lithium silver indium telluride LiAgIn₂Te₄ (space group I4̄, #82); r2SCAN+rVV10; computed band gap: 1.3 eV
rubidium arsenide Rb₂As₃ (space group Fmmm, #69); hybrid DFT (HSE06); computed band gap: 0.9 eV
Rb₂BaGeTe₄ (space group I4̄2m, #121); hybrid DFT (HSE06); computed band gap: 1.5 eV
ScSbO₄ (space group Pnc2, #30); hybrid DFT (HSE06); computed band gap: 4.3 eV